First-principles data

Q: What does r²SCAN give for Ca2Pd4SnGe3 (space group P-4m2)?
A: The mean Bader charge (Ca) is 1.45 e, the mean Bader charge (Pd) is -0.76 e, the mean Bader charge (Sn) is 0.32 e and the mean Bader charge (Ge) is -0.05 e.